Calculated properties

| Compound | Symmetry | System | Theory | Electron work function [eV] |
|---|---|---|---|---|
| (11-20)-oriented trigonal Ni<sub>3</sub>PdPt<sub>2</sub> surface | P3m1, #156 | 4.0 Å slab | WC | 4.8 |